{"formula": "CuAl2AsSe2", "sg": "I-4m2, tetragonal", "xc": "DFT (PBEsol)", "bulk modulus [GPa]": 73}
{"formula": "SiSO", "sg": "I212121", "xc": "DFT (PBEsol)", "bulk modulus [GPa]": 30}